{"compound": "a-Al2SiO5", "system": "reaction Si-O + HCl → Si-Cl + H-O of one molecule with one Si-O bond, arithmetic mean across 2 typical bonds", "method": "r2SCAN+rVV10", "remark": "barely checked against measurements; a learned potential made the glass; probably about 0.2 eV too low, to judge by coupled cluster on molecules; the search is unsure in glasses with a metal; many such bonds gave no path; the molecule may have easier ways to react; at some sites it includes the molecule's move from another atom, where it may react more easily", "energy barrier relative to the most stable pre-reaction complex at the bond [eV]": 2.14}
{"compound": "body-centered cubic W", "system": "molybdenum-vacancy complex, most stable configuration on the diffusion path", "method": "RPBE", "remark": "a rival form or path lies close; the same calculation in PBEsol missed its lab check", "Ω_rel [Å³]": -5.7}
{"compound": "polar Pca2₁ HfO2 with cation-site fractions of 6.25% Ba and 12.5% Nb", "system": "relaxed lattice parameters and positions (zero stress), one Hf26Nb4Ba2O64 SQS, no configurational averaging", "method": "HSE", "remark": "not checked against measurements", "mean optical dielectric constant": 4.59}
{"compound": "clean cobalt (0001) surface", "system": "ordered monolayer of the phosphonic acid C11H26NO3P (R-PO(OH)2 → RPO3H* + ½ H2, R = 11-aminoundecyl), 3.17 molecules/nm², 1 per cell", "method": "optB88-vdW on rev-vdW-DF2 geometries", "remark": "not checked against measurements; noisy by about 0.05 eV", "substrate workfunction (WF) before SAM deposition [eV]": 5.24}
{"compound": "GaAl7N8", "space_group": "Cm, monoclinic", "system": "substitutional potassium impurity at the gallium site, atomically ordered alloy", "method": "HSE", "remark": "the host's gap may be too narrow", "(1-/2-) thermodynamic transition level above the valence band edge [eV]": 2.18, "(1-/2-) thermodynamic transition level below the conduction band edge [eV]": 3.05}
{"compound": "alpha-Al2O3", "space_group": "R-3c", "system": "Y on Al's site next to Y on Al's site, charge +1, spin 1/2, about C1 symmetry", "method": "DD-PBE0 on HSE06 geometries", "integrated spin density summed over all Al sites [electrons]": -0.02, "integrated spin density summed over all O sites [electrons]": 1.01, "integrated spin density summed over all Y sites [electrons]": 0.00}
{"compound": "amorphous phase of In-Ga-Zn-O with 2:1:2 cation stoichiometry", "system": "O atom (bonded to 2 Ga and 1 Zn; 2.66 Å from the defect) at an O vacancy with one H 2.2 Å away (charge -1; as H on metal; the missing O was bonded to 2 In and 1 Zn; the metals nearest to the vacant site are Zn at 1.7 Å, In at 2.0 Å, In at 2.4 Å, Zn at 2.9 Å and Ga at 3.5 Å)", "method": "LAK on r2SCAN geometries", "remark": "such values missed their lab check; a learned potential made the glass; metals trap two of the electrons, and in HSE06 such forms are almost never as stable as charge +1", "¹⁷O QCC (C_Q) [MHz]": 5.67}
{"compound": "monoclinic HfO2", "space_group": "P21/c", "system": "Cr on Hf's site, charge -1, 3 unpaired electrons", "method": "GGA-PBEsol", "Cr self-force constant along the softest principal axis [eV/Å²]": 14.5, "on-site IFC of Cr (intermediate axis) [eV/Å²]": 15.8, "on-site spring constant k_max of chromium in the direction of greatest stiffness [eV/Å²]": 21.2}
{"compound": "bilayer of GaSe-type GaInTe2 (Te-Ga-In-Te from the bottom) in AbbA CaaC stacking", "system": "stacking sequence read from the bottom up, capital letters denote anions", "method": "LDA", "remark": "not checked against measurements", "energy difference ΔE from the AbbA BccB stacking order [meV per unit cell]": 7.45, "spacing of the atomic planes bounding the van der Waals gap [angstrom]": 3.195, "Δφ (electrostatic potential in vacuum, above minus below) [mV]": -162.8, "rigid-layer shear (C) mode frequency [1/cm]": 13.2, "wavenumber of the rigid-layer breathing mode [1/cm]": 21.9}
{"compound": "wurtzite GaN", "space_group": "P63mc", "system": "B on Ga's site next to interstitial Ga, charge +1, Cs symmetry, local vibrational mode: the highest of 2, mainly a stretch of N-B", "method": "r²SCAN", "proportion of the vibrational mode's kinetic energy localised on the boron of the defect": 0.62, "squared amplitude of the normalised mass-weighted eigenvector on one N atom at a distance of 1.27 Å from the defect B": 0.38, "inclination to the c axis of the motion of the boron atom in the defect [°]": 68}
{"compound": "H-Ge(100) surface (2×1, 1 H on each dimer atom)", "system": "etch step (*Ge)2(*GeH)GeF + H2O(g) → (*Ge)2GeF(OH) + *GeH2 (H2O breaking the Ge-Ge dimer bond), simulation cell of 1.28 nm²", "method": "transition-state theory on HSE06-D3(BJ)//r2SCAN+rVV10 with a ωB97M-V cluster correction", "remark": "r2SCAN+rVV10 missed its lab check on barriers", "common logarithm of the rate coefficient in s⁻¹ for crossing the barrier from the adsorbed state at 25 °C": -9.0, "common logarithm of the rate coefficient in s⁻¹ for crossing the barrier from the adsorbed state at 250 °C": -0.4, "common logarithm of the rate coefficient in s⁻¹ for crossing the barrier from the adsorbed state at 600 °C": 4.2}
{"compound": "bixbyite In2O3", "system": "substitutional magnesium impurity at the indium site next to a substitutional titanium impurity at the indium site, charge 0, on the In site with 6 O at 2.18 Å and the In site with 6 O at 2.13 to 2.23 Å, atom: Mg with 6 O at 2.10 to 2.35 Å, part of the defect", "method": "HSE06 ΔSCF on r2SCAN geometries", "remark": "such values missed their lab check, which had only other elements; the frozen core may make Mg's shifts 10 to 20% too large", "ΔE_B(Mg 2p) relative to Mg_In (q = -1) [eV]": 0.53}
{"compound": "interstitial H in amorphous In-Ga-Mg oxide (In:Ga:Mg = 1:1:1)", "system": "mean over 4 sites with 1 In + 2 Mg around the hydroxyl's O, Fermi level at the conduction band minimum, against ½H2", "method": "HSE", "remark": "a learned potential made the glass; not checked against measurements", "formation energy in charge state +1 [eV]": -0.59}
{"compound": "monoclinic ZrO2", "space_group": "P21/c, monoclinic", "system": "substitutional calcium impurity at the zirconium site next to a substitutional nitrogen impurity at the oxygen site, charge +3, on the O site with 3 Zr at 2.05 to 2.16 Å, atom: Ca with 6 O at 2.15 to 2.35 Å, part of the defect", "method": "HSE06 ΔSCF on r2SCAN geometries", "remark": "such values missed their lab check, which had only other elements", "ΔE_B(Ca 2p) relative to Ca_Zr (q = -2) [eV]": 1.43}
{"compound": "amorphous phase of In-Ga-Zn-O with 1:4:1 cation stoichiometry", "system": "O atom (bonded to 2 Ga and 1 Zn; 3.01 Å from the defect) at interstitial H (charge -1; as a hydroxyl; nearest metals Ga at 2.4 Å, Zn at 2.5 Å, Ga at 2.8 Å, In at 2.8 Å and Zn at 3.0 Å)", "method": "r²SCAN", "remark": "such values missed their lab check; a learned potential made the glass; metals trap two of the electrons, and in HSE06 such forms are almost never as stable as charge +1", "¹⁷O QCC (C_Q) [MHz]": 4.69, "asymmetry η_Q of the quadrupole coupling tensor": 0.71}
{"compound": "Nb4N3", "space_group": "I4/mmm, tetragonal", "system": "substitutional vanadium impurity at the niobium site, lowest-energy inequivalent site", "method": "PBEsol on r2SCAN geometries", "remark": "not checked against measurements", "heat of solution of vanadium (references: bulk V and bulk Nb) [eV]": 0.31}
{"compound": "amorphous indium zinc oxide with an atomic In:Zn ratio of 1:2", "system": "O atom (bonded to 1 In and 3 Zn; 3.15 Å from the defect) at an O vacancy (charge 0; the missing O was bonded to 5 Zn; nearest metals Zn at 1.7 Å, Zn at 1.8 Å, Zn at 2.0 Å, Zn at 2.1 Å and Zn at 2.5 Å)", "method": "r²SCAN", "remark": "not checked against measurements; a learned potential made the glass; it may ionize in a larger cell; with the core hole its sign may differ", "initial-state ΔBE(O 1s) vs. the O mean in the defect-free film [eV]": 0.26, "initial-state O 1s core-level binding energy shift relative to the same atom in the defect-free structure [eV]": -0.03}
{"compound": "cubic SrTiO3", "system": "substitutional potassium impurity at the strontium site, at the chemical-potential limit giving the lowest formation energy, Δμ(K) = -2.27 eV, Δμ(Sr) = -5.83 eV (elemental references)", "method": "r2SCAN with HSE06 band edges", "remark": "the perfect host is probably unstable at 0 K; not checked against measurements", "defect formation energy of the -1 charge state for E_F at the valence band edge [eV]": 1.76, "formation energy with the Fermi level at midgap [eV]": 0.10}
{"compound": "clean nickel (111) surface", "system": "ordered monolayer of the amine C10H6F17N (R-NH2 → RNH2*, R = 1H,1H,2H,2H-perfluorodecyl), 2.75 molecules/nm², 1 per cell", "method": "r2SCAN+rVV10 on rev-vdW-DF2 geometries", "remark": "this kind of calculation missed its lab check; such changes were mostly too negative", "work function shift ΔΦ on coating [eV]": -1.10}
{"compound": "gas-phase DEA channel Cr(CO)4(NH3) + e⁻ → Cr(CO)4⁻ + NH3", "method": "r2SCAN-D4//ωB97X-D3(BJ)", "remark": "not checked against measurements", "thermochemical onset at 0 K [eV]": -0.59}
{"compound": "uncovered, distorted (100) face of TaN in its cubic phase", "system": "surface N atom (bonded to 4 Ta, and to B of the adsorbate; 0.2 Å above the adsorbate-free surface's top heavy atom) beside intact adsorbed BCl3, adsorption density 0.65 nm⁻²", "method": "r2SCAN+rVV10", "remark": "the thin slab distorts; the surface is metastable, as it has a lower form; a bond of the surface opens", "shortest N–Ta bond [angstrom]": 2.23, "largest bond length d(N–Ta) [angstrom]": 2.29, "substrate–adsorbate bond distance d(N–B) [angstrom]": 1.48}
{"compound": "amorphous phase of In-Ga-Zn-O with 4:2:3 cation stoichiometry", "system": "Zn atom (bonded to 4 O; 3.55 Å from the defect) at an O vacancy holding one H (charge -1; as H on metal; the missing O was bonded to 1 In, 1 Ga and 2 Zn; nearest metals Ga at 1.7 Å, Zn at 1.9 Å, Zn at 1.9 Å, In at 2.6 Å and Ga at 3.2 Å)", "method": "LAK on r2SCAN geometries", "remark": "such values missed their lab check; a learned potential made the glass; metals trap two of the electrons, and in HSE06 such forms are almost never as stable as charge +1", "electric quadrupole interaction constant C_Q(⁶⁷Zn) [MHz]": -26.3}
{"compound": "rutile (TiO2)", "system": "substitutional osmium impurity at the titanium site, overall spin moment 2 μB when the defect charge is 0, 1 μB when it is -1", "method": "r²SCAN", "remark": "depends on the cell's size", "generalized coordinate change ΔQ, charge states 0/-1 [amu^½ Å]": 1.65, "maximum displacement of any atom between the q = 0 and q = -1 geometries [angstrom]": 0.08}
{"compound": "polar o-phase HfO2 (Pca2_1) doped with Sr on 3.12% of cation sites, with 1.56% of the O sites vacant for charge compensation and a further 1.56% vacant uncompensated", "system": "cell relaxed to zero stress, single Hf31SrO62 SQS, all units switched together via the tetragonal structure", "method": "r2SCAN+rVV10", "remark": "not checked against measurements; the tetragonal structure is distorted", "polarization reversal barrier [meV per formula unit]": 74.4, "reaction energy of polarization switching, E_final − E_initial, without dopant rearrangement [meV per formula unit]": 39.3, "c-axis spontaneous polarization, half the polarization change on switching [μC/cm²]": 49.3}